Simulation summary

hybrid DFT (HSE06) run on Ac1 Ga1 O5 Sr2 (I4/mcm) finished: calculated lowest direct bandgap = 4.94 eV, calculated SOC-corrected band gap = 4.92 eV, calculated minimum direct band gap with spin-orbit coupling = 4.92 eV